First-principles data

When the band of the bend of OH bonded to Si (mixed with the Si-O stretch of OH bonded to Si; motion of the slab's own bonds; the lower in wavenumber of 2 such; 3 modes per cell) at the reacting site after the step B-O-H* + HfCl4 → B-O-HfCl3* + HCl (earlier: BCl3 binds at O-H and loses Cl as HCl, then H2O replaces the grafted group's Cl with OH, releasing HCl (twice)) on hydroxylated α-cristobalite SiO2(101) (single silanols, 4.9 OH/nm²) (in-plane cell area of 1.6 nm²) is calculated with r2SCAN+rVV10 (remark: such values missed their lab check in r2SCAN+rVV10; the product may have lower forms), the harmonic wavenumber of the band's lowest mode is 860 cm-1, the harmonic wavenumber of the band's highest mode is 895 cm-1, the harmonic wavenumber (as seen by a field normal to the surface) is 892 cm-1 and the harmonic wavenumber (as seen by a field parallel to the surface) is 876 cm-1. When In substituting for Hf paired with Ta substituting for Hf in monoclinic HfO2 [P2_1/c] (lowest-energy configuration for each charge state) is calculated with HSEsol (remark: not checked against measurements), the transition level above valence band (+1/0) is 0.30 eV, the pressure coefficient of the transition level's height above the valence band (+1/0) is 0 meV/GPa and the pressure coefficient of the transition level's depth below the conduction band (+1/0) is 12 meV/GPa.